Calculated properties

At the DFT (PBEsol) level, Pb<sub>2</sub>Rh<sub>2</sub>O<sub>5</sub> (lead rhodium oxide) (P4/mmm) shows a magnetic moment per atom of 0.18 μB per atom.

Experiment gives CoPd (phase not stated) a saturation moment per atom of 1.16 μB. At the WC level, the Co-Pd compound CoPd (R-3m) shows a magnetic moment per atom of 1.09 μB per atom.

At the DFT (PBE) level, an ultrathin sheet of ordered VSe<sub>1.5</sub>Te<sub>0.5</sub> (biaxially strained in plane by +1.2%) shows a magnetic moment per atom of 0.33 μB per atom.

At the DFT-LDA level, ordered CoGe<sub>0.4</sub>Si<sub>0.6</sub> (P4/mmm) (biaxially strained by +1% in the (001) plane) shows a magnetic moment per atom of 0.19 μB per atom.

According to DFT (r2SCAN), Cd<sub>2</sub>Mn<sub>3</sub>O<sub>8</sub> (cadmium manganese oxide) (C2/m) has a magnetic moment per atom of 0.69 μB per atom.

At the DFT (r2SCAN) level, the Co-Ag compound CoAg (Cmmm) shows a magnetic moment per atom of 0.98 μB per atom.

According to hybrid DFT (HSE06), an ultrathin sheet of SSeV (biaxially strained in plane by +1%) has a magnetic moment per atom of 0.33 μB per atom.

At the DFT (PBEsol) level, the Co-Ni-Al compound Co<sub>2</sub>NiAl (I4/mmm) (shear strain of +0.75% between the [100] and [001] directions) shows a magnetic moment per atom of 0.69 μB per atom.

According to DFT (PBE), Mn<sub>5</sub>FeAs<sub>4</sub> (manganese iron arsenide) (Cmc2<sub>1</sub>) has a magnetic moment per atom of 1.54 μB per atom.

At the WC level, the Ta-Co compound TaCo (P-6m2) shows a magnetic moment per atom of 0.35 μB per atom.

According to DFT-LDA, the Pd-Ni-Cd compound Pd<sub>2</sub>NiCd (Pmm2) (opposite spins on successive (010) layers) has a magnetic moment per atom of 0.00 μB per atom.

According to revPBE, the Ni-Pd-Zn compound NiPd<sub>2</sub>Zn (P4/mmm) (lattice fixed to that of NiCu<sub>2</sub>Zn) has a magnetic moment per atom of 0.19 μB per atom.

According to PBE+U, CdCr<sub>2</sub>Al<sub>2</sub>O<sub>7</sub> (cadmium chromium aluminum oxide) (C2/c) has a magnetic moment per atom of 0.50 μB per atom.

At the vdW-DF-C09 level, yttrium manganese niobium germanide (YMn3Nb3Ge6) (P6mm) (+1.6% biaxial strain in the (0001) plane) shows a magnetic moment per atom of 0.45 μB per atom.

According to DFT (PBEsol), the Ru-Co compound RuCo (P3m1) ((0001)-plane biaxial strain: +2%, cell clamped out of plane) has a magnetic moment per atom of 0.58 μB per atom.

According to DFT (PBEsol), the Co-Pt-Pd-Ni compound Co<sub>3</sub>PtPdNi (Pmm2) has a magnetic moment per atom of 1.14 μB per atom.

According to DFT (PBEsol), an ultrathin sheet of MnPTe<sub>3</sub> (biaxially strained in plane by +1.5%) has a magnetic moment per atom of 0.32 μB per atom.

At the DFT-LDA level, a sheet of MnCoSeTe shows a magnetic moment per atom of 0.21 μB per atom.

According to DFT (PBEsol), La<sub>2</sub>FeTiO<sub>6</sub> (lanthanum iron titanium oxide) (Fm-3m) has a magnetic moment per atom of 0.40 μB per atom.

According to PBE+U, Na<sub>6</sub>Fe<sub>5</sub>Ag<sub>2</sub>O<sub>10</sub> (sodium iron silver oxide) (P1) has a magnetic moment per atom of 0.09 μB per atom.

According to DFT (PBEsol), La2RuAlO6 (R-3) has a magnetic moment per atom of 0.10 μB per atom.

At the DFT (PBEsol) level, Bi2MnFeO6 (R3) (-1.5% biaxial strain in the (0001) plane) shows a magnetic moment per atom of 0.70 μB per atom.

According to optB88-vdW, HfZr<sub>2</sub>VO<sub>8</sub> (hafnium zirconium vanadium oxide) (I-42m) has a magnetic moment per atom of 0.08 μB per atom.

At the DFT (PBE) level, Sr<sub>2</sub>FeNbO<sub>6</sub> (strontium iron niobium oxide) (P4/mmm) (lattice fixed to that of Sr<sub>2</sub>AlNbO<sub>6</sub>) shows a magnetic moment per atom of 0.31 μB per atom.